DFT results

When scandium on the hafnium site paired with carbon on the oxygen site in o-HfO2 [#29] (charge 0, spin 1/2, on the O site with 3 Hf at a mean 2.10 Å, about C1 symmetry, nucleus: Hf with 6 O at 2.08 to 2.31 Å and 1 C at 2.35 Å, 2.35 Å from the atom with the most spin) is calculated with r²SCAN on HSE06 geometries (remark: this charge is never the stable one; the electron may be partly the host's own; the isotropic part lacks core polarization), the ¹⁷⁷Hf isotropic hyperfine parameter a_iso is 99.5 MHz and the dipolar ¹⁷⁷Hf hyperfine coupling constant T (A∥ = a_iso + 2T) is 7.40 MHz.